Calculations on amorphous Cu$_{50}$Ta$_{50}$ with one Cu atom replaced by Sb (mean of the per-site values) with PBEsol on r2SCAN geometries (remark: not checked against measurements; a learned potential made the glass; only 1 site gave a value; sites were chosen for an easy hop of the host's atom) yield a binding energy to a neighbouring Cu vacancy (positive if they attract) of 0.13 eV and a barrier to hop into a neighbouring Cu vacancy of 1.06 eV.